Relaxed structures from a DFT study of an As dangling bond (backed by two Ga and one In) near the interface of Al2O3 on In0.5Ga0.5As(110)

They can include metastable forms and reference structures, such as a clean host or a free molecule. Learned potentials proposed many of the starting structures, and made any amorphous part.

A reaction's end (Al60As54Ga30H4In24O90, charge +1, net moment 1 μB), relaxed in HSE06:
262
Lattice="11.849 0 0 0 12.4576 0 0.4713 -0.3127 30.4117" pbc="T T T"
As 1.632 4.135 0.154
As 1.613 8.184 0.194
As 7.369 8.313 0.203
As 1.644 12.407 0.324
As 7.841 4.125 0.449
As 7.568 12.302 0.37
Ga 3.106 6.168 0.511
Ga 8.976 1.781 0.749
Ga 8.883 6.482 0.67
Ga 2.703 10.243 0.848
Ga 8.844 10.202 0.755
Ga 2.724 2.101 0.876
In 5.638 12.37 2.028
In 0.201 4.111 2.351
In 0.251 8.21 2.43
In 6.154 4.147 2.476
In 6.089 8.182 2.466
In 0.186 12.333 2.509
As 4.462 2.113 2.618
As 4.465 6.135 2.604
As 10.436 6.184 2.568
As 4.407 10.205 2.628
As 10.445 10.249 2.624
As 10.5 1.991 2.651
H 7.196 12.347 3.514
As 1.704 4.063 4.565
As 7.677 4.052 4.632
Ga 9.05 6.134 4.643
As 1.751 8.179 4.602
As 7.65 8.191 4.605
As 1.731 12.352 4.644
Ga 3.069 1.989 4.696
Ga 9.132 2.051 4.711
Ga 3.135 6.105 4.66
Ga 9.127 10.177 4.693
Ga 3.071 10.277 4.721
As 7.872 12.345 4.877
In 0.165 4.046 6.685
In 6.087 4.03 6.718
As 4.472 6.086 6.739
As 10.393 6.098 6.729
In 0.167 8.148 6.677
In 6.075 8.154 6.7
In 0.148 12.332 6.721
As 4.452 1.978 6.755
As 10.434 1.967 6.804
As 4.474 10.23 6.752
As 10.439 10.229 6.763
In 6 12.341 6.759
Ga 3.069 1.94 8.826
As 1.706 4.011 8.806
As 7.658 3.997 8.821
Ga 3.094 6.072 8.791
Ga 9.027 6.076 8.805
As 1.729 8.147 8.772
As 7.657 8.148 8.792
Ga 3.087 10.228 8.808
Ga 9.015 10.229 8.783
As 1.722 12.308 8.813
As 7.647 12.313 8.809
Ga 9.023 1.931 8.851
As 4.479 6.04 10.83
In 11.962 8.137 10.828
As 10.362 10.222 10.848
As 4.431 1.908 10.905
In 6.048 3.957 10.886
In 11.964 3.972 10.897
As 10.372 6.051 10.896
In 6.053 8.12 10.86
As 4.479 10.203 10.856
In 6.03 12.308 10.878
In 11.977 12.29 10.891
As 10.361 1.897 10.96
Ga 8.9 10.23 12.839
Ga 3.124 6.025 12.873
Ga 8.957 6.016 12.94
As 1.75 8.098 12.869
Ga 3.131 10.171 12.92
Ga 3.095 1.893 13.002
Ga 8.954 1.883 13.03
As 1.734 3.965 12.968
As 7.582 3.956 13.017
As 7.609 8.104 12.962
As 1.762 12.244 12.954
As 7.539 12.297 13.02
In 11.849 8.083 14.793
As 10.306 10.159 14.806
In 11.915 12.195 14.929
As 4.401 6.028 14.986
As 10.343 5.968 14.981
As 4.457 10.137 15.029
As 10.466 1.867 15.058
In 6.033 3.952 15.146
In 12.032 3.971 15.075
In 6.039 8.06 15.064
As 4.427 1.912 15.151
In 6.017 12.266 15.207
Ga 2.599 6.326 16.657
Ga 2.739 9.924 16.781
Ga 8.999 10.048 16.868
Ga 2.819 1.978 17.04
As 1.696 12.224 16.979
As 7.936 -0.171 17.057
As 7.936 3.71 17.055
Ga 9.032 5.925 17.08
As 1.077 8.163 17.076
As 7.589 7.963 17.213
As 1.507 4.172 17.329
Ga 9.727 1.802 17.43
H 3.492 9.515 18.213
H 7.147 3.808 18.343
O 3.575 6.692 18.254
O 10.368 10.042 18.273
O 10.881 2.906 18.517
O 3.409 1.509 18.914
O 9.97 5.58 18.886
O 10.463 0.579 18.974
O 4.983 4.154 19.128
Al 11.38 4.532 19.184
Al 11.005 11.42 19.173
Al 2.128 0.189 19.328
Al 3.829 5.416 19.413
Al 3.869 8.042 19.376
Al 7.069 8.53 19.644
O 5.272 9.154 19.572
Al 9.771 9.183 19.727
O 8.076 9.971 19.65
O 0.793 11.254 19.769
O 8.793 7.75 19.89
Al 11.191 1.899 20.008
Al 4.016 2.785 19.987
O 6.298 11.707 19.995
O 2.794 4.202 20.225
O 3.24 11.308 20.188
O 1.117 1.42 20.282
Al 8.993 6.11 20.274
O 2.281 8.412 20.283
O 5.944 2.389 20.423
Al 6.239 4.11 20.389
O 0.677 5.742 20.389
O 4.554 6.695 20.422
Al 4.923 10.709 20.358
O 7.345 5.472 20.516
Al 1.91 10.146 20.512
O 11.309 8.622 20.642
O 10.091 10.829 20.736
Al 6.328 0.77 20.792
O 10.939 3.662 20.788
Al 8.129 11.27 20.772
Al 0.795 7.455 20.867
O 8.065 0.604 21.101
O 6.737 8.03 21.406
Al 1.667 4.687 21.498
Al 5.898 6.441 21.566
O 10.664 1.231 21.676
O 3.549 2.219 21.66
Al 1.862 1.858 21.814
O 5.402 4.628 21.866
O 9.823 5.998 21.883
Al 11.212 10.018 21.953
O 5.233 0.467 22.07
O 1.217 10.015 22.131
O 5.014 10.274 22.108
Al 9.017 1.478 22.252
Al 10.196 4.271 22.275
O 7.766 10.565 22.386
O 1.144 3.277 22.523
O 8.74 3.206 22.622
Al 6.474 9.324 22.564
O 2.625 5.52 22.705
O 0.575 7.127 22.68
O 1.406 0.568 22.957
Al 4.81 2.027 22.999
Al 10.642 7.212 23.009
Al 11.461 0.482 23.068
O 5.177 6.684 23.144
O 10.437 8.941 23.144
Al 4.324 5.109 23.327
O 11.05 11.295 23.277
Al 4.758 11.675 23.262
O 8.949 0.496 23.719
O 11.134 4.459 23.735
Al 1.967 9.719 23.702
O 2.89 8.241 23.824
O 6.445 2.026 23.882
Al 1.965 6.685 23.914
O 4.27 3.485 24.02
Al 7.965 11.451 23.959
O 4.066 0.793 24.133
Al 7.586 3.36 24.13
O 3.199 10.953 24.112
O 6.138 8.8 24.184
O 6.27 11.77 24.188
Al 0.457 3.059 24.311
O 11.167 1.629 24.359
Al 4.525 7.716 24.397
Al 2.336 0.63 24.48
O 10.139 6.79 24.633
Al 10.723 10.082 24.573
O 6.9 4.808 24.661
O 2.055 2.302 24.95
O 3.602 6.084 24.897
O 0.699 9.73 24.889
O 8.869 10.316 24.93
Al 6.034 0.735 25.29
Al 9.482 1.335 25.262
Al 11.243 5.406 25.277
O 8.808 2.98 25.358
O 0.912 6.466 25.391
Al 3.684 2.864 25.559
O 12.094 3.908 25.863
Al 6.554 8.557 25.9
O 2.035 -0.146 26.018
O 7.744 0.53 25.974
Al 3.295 11.073 25.951
O 7.529 7.063 26.067
O 4.821 8.221 26.114
Al 9.277 7.093 26.168
O 4.994 1.863 26.309
Al 6.847 5.365 26.297
O 10.777 10.337 26.339
O 4.905 11.487 26.256
Al 3.776 5.673 26.634
O 2.983 4.05 26.729
O 10.202 5.708 26.764
O 2.507 9.754 26.802
Al 0.644 9.985 26.757
Al 8.989 10.148 26.76
O 10.109 1.518 26.885
O 7.134 9.879 26.903
O 5.364 5.5 27.073
Al 8.987 3.11 27.166
Al 1.177 6.879 27.15
Al 1.314 3.724 27.263
O 9.44 8.427 27.297
O 2.896 7.023 27.426
O 7.729 4.37 27.496
Al 3.735 8.622 27.493
O 12.139 8.33 27.598
Al 5.734 10.787 27.649
Al 1.733 0.382 27.785
Al 7.903 0.375 27.782
O 0.923 2.034 27.828
O 0.496 11.503 27.937
O 9.115 11.531 27.897
O 0.742 5.33 27.955
Al 4.925 1.286 28.057
O 6.214 -0.046 28.199
O 3.357 0.628 28.234
Al 11.066 1.916 28.289
O 8.031 2.046 28.256
O 10.395 3.574 28.343
Al 10.855 5.27 28.356
O 4.73 9.635 28.458
Al 10.648 8.318 28.645
Al 10.724 11.526 28.771
Al 6.951 3.361 28.861
O 5.419 2.629 29.007
O 10.5 6.658 29.361
O 10.702 0.728 29.516
O 10.56 9.879 29.503
H 4.653 5.862 29.776
